Calculated properties

C4H10Se [P21], at 1 GPa / rVV10 / hole effective mass m_h* harmonically averaged over directions: 4.428 mₑ
tetragonal Zn2CrS4 [I-42m, no. 121] / rev-vdW-DF2 / hole effective mass m_h* harmonically averaged over directions: 1.328 mₑ / largest local spin magnetic moment μ_spin: 1.912 μ_B
orthorhombic ordered W0.25Mo0.75S1.5Se0.5 [Imm2, no. 44], at 1 GPa / r2SCAN+rVV10 / hole effective mass m_h* harmonically averaged over directions: 0.735 mₑ
orthorhombic BaSnZr2O6 [Amm2, no. 38] / SCAN / hole effective mass m_h* harmonically averaged over directions: 2.743 mₑ
orthorhombic ordered Cd0.5Mg0.5Se0.5Te0.5 [Pmn2_1, no. 31] / LMBJ / hole effective mass m_h* harmonically averaged over directions: 0.593 mₑ
trigonal NaLi2IrH6 [P-3m1, no. 164] / DFT (LDA) (remark: doubtful) / hole effective mass m_h* harmonically averaged over directions: 1.383 mₑ
orthorhombic Y2HfO5 [Cmcm, no. 63], +2.4% biaxial strain in the (001) plane / DFT-PBEsol / hole effective mass m_h* harmonically averaged over directions: 1.724 mₑ / energy relative to the unstrained structure: 15.77 meV atom⁻¹ / average in-plane normal stress (+ tensile, − compressive): 6.907 GPa
hexagonal Mg3GaN3 [P6_3/mmc, no. 194] / DFT (r2SCAN) / hole effective mass m_h* harmonically averaged over directions: 0.857 mₑ / Voigt–Reuss–Hill shear modulus: 30.85 GPa / VRH-averaged elastic modulus E: 84.04 GPa / c11: 147.6 GPa / c12: 86.39 GPa